Simulation summary

r2SCAN+rVV10 run on amorphous SiO2 slab terminated with OH at an areal density of 4.1 nm⁻², etch step (*O)2SiF2 + HCl(g) + NH3(g) → (*O)SiClF2 + *OH + NH3(g) (HCl breaking the Si-O back bond, with NH3 as the proton's relay; once the site has reacted with 1 HF), at the Si that starts bonded to F at 1.57, F at 1.58, O at 1.60 and O at 1.61 Å, whose 1.61 Å bond breaks, 1.45 nm² cell (remark: one patch of a glass that a learned potential made; one site of one small amorphous model; the saddle covers only a later part of the step; the surface is metastable, as it has a lower form) finished: computed gap of the thin slab with its surface states (at the transition state) = 6.01 eV
binary-encounter-Bethe (BEB) theory on Hartree-Fock orbitals with an ωB97M-V threshold run on gaseous SiH(SH), name: hydrido(sulfanyl)silicon (remark: not checked against measurements) finished: total electron-impact ionization cross section at 70 eV = 8.04 Å², total electron-impact ionization cross section at 100 eV = 7.38 Å², total electron-impact ionization cross section at 200 eV = 5.37 Å², total electron-impact ionization cross section at 500 eV = 2.95 Å², total electron-impact ionization cross section at 1000 eV = 1.74 Å²
PBE0-D3(BJ)//ωB97X-D3(BJ) run on gas-phase dissociative ionization e⁻ + MoCl2(OEt) → MoCl2⁺ + OEt + 2 e⁻ (remark: not checked against measurements; a structure keeps a stray imaginary mode) finished: thermochemical threshold energy at 0 K = 12.37 eV
GGA-PBEsol run on B1-MgO/B1-CaO (001) superlattice, 2 and 2 cation planes in turn, stress-free, space group P4/nmm, pseudocubic axes a ≤ b, single domain at 0 K and fixed strain (remark: not checked against measurements; r2SCAN+rVV10 misses the rise in permittivity seen in real (Be,Mg)O films) finished: permittivity between fields of ±1 MV/cm (normal to the layers) = 11.6, polarization induced by 1 MV/cm (normal to the layers) = 0.94 μC/cm², energy density stored at 1 MV/cm (normal to the layers) = 0.47 J/cm³
r2SCAN-D4//ωB97X-D3(BJ) run on gaseous MoBr2(CO)2, name: dibromodicarbonylmolybdenum (remark: not checked against measurements) finished: vertical ionization energy = 8.45 eV, adiabatic ionization energy = 8.34 eV, vertical electron affinity = 2.46 eV, adiabatic electron affinity = 2.91 eV, anion vertical detachment energy = 3.15 eV
r²SCAN run on a Si dangling bond (backed by three N) near the interface of Si3N4 on the polar faces of Al0.25Ga0.75N, 5.1 Å into the amorphous Si3N4 from interface 2, the N face, (000-1), of Al0.25Ga0.75N against Si3N4, total charge +1, reaction: Si-H + H on an anion → bare Si + H2 (remark: one path at one site in one model; the H2 is bound to the site; the reactants have a lower arrangement; not checked against measurements) finished: energy of the initial state relative to the neutral dangling bond alone, H2 in the gas and a hole at the valence edge of Al0.25Ga0.75N = -2.75 eV
r²SCAN run on antimony substituted for silicon at the (112)[1-10] symmetrical tilt grain boundary in C11b-structured MoSi2, one solute atom per 0.82 nm² (remark: not checked against measurements; the solute relaxes over 1 Å off that site) finished: segregation energy from a substitutional site in bulk MoSi2 (negative if bound) (most stable site) = -0.90 eV
HSE06 on r2SCAN+rVV10 geometries run on GaN:Mg,Nb (33.3 and 16.7 cat%, respectively), layered hexagonal structure with the layers fixed flat, stress-free, one quasi-random Ga24Mg16Nb8N48 cell (remark: this method missed its lab check) finished: computed band gap (counting any defect levels) = 2.17 eV
r²SCAN run on non-defect O atom near the interface of a-InGaZnO4 with an a-SiO2 overlayer, 6.3 Å into the amorphous InGaZnO4 from interface 2, total charge +1, reaction: O-H → H on another O, sought towards the channel's middle (remark: one path at one site in one model; the end is hardly a minimum; only H's modes are counted; not checked against measurements) finished: zero-point correction to the forward barrier (with hydrogen) = -0.143 eV, zero-point correction to the forward barrier (with deuterium) = -0.101 eV, zero-point correction to the reverse barrier (with hydrogen) = -0.111 eV, zero-point correction to the reverse barrier (with deuterium) = -0.078 eV, zero-point correction to the reaction energy (with hydrogen) = -0.032 eV, zero-point correction to the reaction energy (with deuterium) = -0.023 eV
r²SCAN run on a-InGaZnO4 obtained at a quenching rate of 270 K ps⁻¹, Zn atom (bonded to 5 O; 3.87 Å from the defect) at interstitial H (charge -1; as a hydroxyl; nearest metals Zn at 2.2 Å, Zn at 2.3 Å, In at 2.5 Å, In at 2.6 Å and In at 2.7 Å) (remark: not checked against measurements; a learned potential made the glass; metals trap two of the electrons, and in HSE06 such forms are almost never as stable as charge +1; includes a lasting rearrangement of the glass; without the cell's charged background, about 0.2 eV higher per unit of positive charge; with the core hole its sign may differ) finished: initial-state Zn 1s binding-energy shift (relative to its element's mean in the defect-free film) = 0.14 eV, initial-state Zn 1s binding-energy shift (relative to the same atom without the defect) = 0.12 eV
HISS run on 4H-silicon carbide, Co_i center, net spin 2 μB at charge +1 and 1 μB at charge 0, in a metastable form at charge +1 (remark: one charge is never the lowest (negative U)) finished: mass-weighted displacement ΔQ between the charge states (+1/0) = 1.98 amu^½ Å, largest displacement of an atom between the charge states (+1/0) = 0.22 Å
transition-state theory on r2SCAN+rVV10 (no better than guessing on published processes) run on Ru(0001) (clean) vs. a-SiO2 (4.1 OH nm⁻²), initial uptake of MoO2Br2 with no inhibitor, precursor at 10 Pa (remark: this method missed its lab check on sticking probabilities; first steps on ideal surfaces, not a film's selectivity; one patch of a glass that a learned potential made; the limits are for a further step that takes 1 s or no time; the slab has a lower form; this approach missed its lab check on selectivity; uptake on Ru(0001) may be too high) finished: lower limit of log10 of the uptake rate on Ru(0001) over that on SiO2 (250 °C) = 2.2, lower limit of log10 of the uptake rate on Ru(0001) over that on SiO2 (400 °C) = 2.8, lower limit of log10 of the uptake rate on Ru(0001) over that on SiO2 (550 °C) = 3.2, upper limit of log10 of the uptake rate on Ru(0001) over that on SiO2 (250 °C) = 4.6, upper limit of log10 of the uptake rate on Ru(0001) over that on SiO2 (400 °C) = 4.7, upper limit of log10 of the uptake rate on Ru(0001) over that on SiO2 (550 °C) = 4.7
r2SCAN+rVV10 run on Ir ad-cluster of 3 atoms on Cu(100), lowest heaped or upright form finished: shortest Ir-Ir distance within the cluster = 2.35 Å, shortest distance to a surface Cu atom = 2.42 Å, net Bader charge on the cluster = -0.66 e, net Hirshfeld spin moment on the cluster = 1.6 μB, adhesion energy against the free cluster frozen in this shape (positive if bound) = 8.07 eV
transition-state theory on rev-vdW-DF2//r2SCAN+rVV10 run on clean Ru(0001), reaction Ru(tmm)(CO)3 → Ru(tmm)(CO)2* + CO* (Ru(tmm)(CO)3 = tricarbonyl(trimethylenemethane)ruthenium) at a full inhibitor layer of methanethiol (bound by MeSH → CH3S* + ½ H2; 6.3 per nm²), 1.57 nm² cell, gas at 10 Pa (remark: not checked against measurements; from a constrained structure, not a true saddle; the inhibitors move aside, over an unknown barrier; the top may be a constrained point on the way into the layer; with estimated vibrations) finished: Arrhenius activation energy of the reaction from the adsorbed state (250 °C) = 1.99 eV, log10 of the rate constant of the reaction from the adsorbed state in s⁻¹ (250 °C) = -6.4, log10 of the forward rate per site in s⁻¹, ignoring the reverse reaction (250 °C) = -18.0
HSE06 run on hexagonal lanthana, Y_La center, net spin 1 μB at charge +1 and 0 μB at charge 0 (remark: such values missed their lab check) finished: effective phonon energy (charge +1, along the +1/0 configuration coordinate) = 19 meV, relaxation energy (charge 0, from the geometry of charge +1) = 1.52 eV, Huang Rhys factor (charge 0, from the geometry of charge +1) = 60, effective phonon energy (charge 0, along the +1/0 configuration coordinate) = 22 meV, emission width at 0 K (electron capture at charge +1) = 0.55 eV
RPBE run on D023 zirconium trialuminide in I4/mmm, #139, D023 structure (remark: not checked against measurements) finished: ballistic conductance per area (across the (001) plane) = 0.285 ×10¹⁵ S/m², ballistic conductance per area (across the (100) plane) = 0.427 ×10¹⁵ S/m², ballistic conductance per area (across the (110) plane) = 0.424 ×10¹⁵ S/m², ballistic conductance per area (across the (101) plane) = 0.424 ×10¹⁵ S/m², ballistic conductance per area (across the (111) plane) = 0.421 ×10¹⁵ S/m², ballistic conductance per area (mean over all planes) = 0.383 ×10¹⁵ S/m²
HSE06 on r2SCAN geometries run on amorphous oxide with a metal composition of In:Ga:Zn = 1:2:1, O atom (bonded to 1 In and 2 Ga; 2.89 Å from the defect) at an O vacancy (charge +2; the missing O was bonded to 2 Ga and 1 Zn; nearest metals Zn at 2.2 Å, Ga at 2.3 Å, Ga at 2.3 Å, Ga at 3.0 Å and Ga at 3.2 Å) (remark: such values missed their lab check; a learned potential made the glass) finished: quadrupole coupling C_Q of ¹⁷O = 6.73 MHz
CCSD(T)//PBE0-D3(BJ) run on gas-phase reaction AlEt2Cl → AlEt2 + Cl (remark: not checked against measurements) finished: bond dissociation enthalpy at 298 K = 508.6 kJ/mol
r2SCAN+rVV10 run on bare Mo(110), dichlorobis(cyclopentadienyl)hafnium adsorbed, 1.12 nm² cell finished: shortest distance from the molecule's Cl to the surface's Mo = 2.51 Å, shortest distance from the molecule's Hf to the surface's Mo = 3.23 Å, elongation of the molecule's most stretched Hf-Cl bond on adsorption = 13 %, net Bader charge of the adsorbed molecule = -0.58 e
r2SCAN on r2SCAN+rVV10 geometries run on hydroxylated monoclinic HfO2(-111) surface (2.3 terminal OH/nm², 2.3 bridging OH/nm²), O atom (bonded to C and Si, and to Hf of the surface) of intact adsorbed SiMe3(OMe), coverage 0.76 per nm² (remark: at best metastable, as a reacted form is lower) finished: Bader charge of O (ground state) = -1.37 e, Bader charge of O (with the core hole, counting its charge) = -0.80 e, adsorbate's gain of Bader electrons with the core hole (which overstates the charge transfer) = 0.14
PBEsol ΔSCF on r2SCAN+rVV10 geometries run on clean (110) surface of RuAl, surface Ru atom (bonded to 6 Al and 4 Ru, and to C of the adsorbate; 0.1 Å above the adsorbate-free surface's top heavy atom; one of 2 alike) beside intact adsorbed CF2, coverage 1.00 per nm² (remark: its lab check passed, but had no case like this; at best metastable, as a reacted form is lower) finished: core-level Ru 3d5/2 binding-energy shift (relative to the substrate's own line) = 0.24 eV
GGA-PBEsol run on La-doped wurtzite AlN with La on 8.33% of cation sites, (0001) film at 0% biaxial strain, one quasi-random Al44La4N48 cell (remark: not checked against measurements) finished: lattice constant a = 3.187 Å, lattice constant c = 5.077 Å
ωB97X-D3(BJ) run on gaseous TaO2, name: tantalum dioxide finished: harmonic wavenumber (mode 1 of 3 in ascending order) = 338 cm-1, harmonic wavenumber (mode 2 of 3 in ascending order) = 972 cm-1, harmonic wavenumber (mode 3 of 3 in ascending order) = 1042 cm-1
ωB97X-D3(BJ) run on transition state for HfI4 + Si(OCH3)(OSiH3)3 → Hf(CH3O)I3 + SiI(OSiH3)3 in the gas phase, singlet path; second reactant: a molecular model of a methoxy group; surface modeled: silica (remark: another of the model's groups binds in the highest saddle, which may lie too low) finished: Si-I distance (forming bond) = 2.75 Å, Si-I Mayer bond order (forming bond) = 0.56